4H-silicon carbide, Si-site vacancy next to interstitial H, 4H polytype, charge 0, spin 3/2, on the hexagonal site of Si, about C3v symmetry, nucleus: C with 3 Si at 1.84 to 1.85 Å, with the most spin, mean of 3 alike | hybrid DFT (HSE06) (remark: a state with opposed spins is lower; not HSE06's ground state) | A_iso(¹³C): 32.9 MHz | b(¹³C) (where A∥ = a + 2b): 21.4 MHz | integrated spin magnetization in the atom's Voronoi volume: 0.737 electrons | l = 0 projected spin population in the atom's PAW sphere: 0.026 electrons | PAW-sphere p spin population of the atom: 0.365 electrons
aluminum nitride, substitutional C impurity at the Al site, charge -2, spin 1/2, about Cs symmetry, nucleus: C with 2 N at 1.53 Å and 2 Al at 2.13 Å, part of the defect and with the most spin | DD-PBE0 on HSE06 geometries (remark: this charge is never the stable one) | A_iso(¹³C): 255 MHz | b(¹³C) (where A∥ = a + 2b): 72.1 MHz | integrated spin magnetization in the atom's Voronoi volume: 0.695 electrons
zinc-blende SiGe, interstitial C, an ordered alloy, charge +1, spin 1/2, about C2v symmetry, nucleus: C with 2 Si at 1.84 Å and 1 Ge at 1.88 Å, part of the defect and with the most spin | r²SCAN on HSE06 geometries (remark: sensitive to the k-mesh; rough, as it's sensitive to the k-mesh; in a test radical the isotropic part was over 25% off the all-electron value) | A_iso(¹³C): 106 MHz | b(¹³C) (where A∥ = a + 2b): 50.5 MHz
beta-Si3N4 in P63/m, C on Si's site, charge +1, spin 1/2, about Cs symmetry, nucleus: C with 3 N at 1.37 to 1.40 Å, part of the defect, 2.51 Å from the atom with the most spin | hybrid DFT (HSE06) | A_iso(¹³C): 0.31 MHz | b(¹³C) (where A∥ = a + 2b): 0.84 MHz | integrated spin magnetization in the atom's Voronoi volume: -0.001 electrons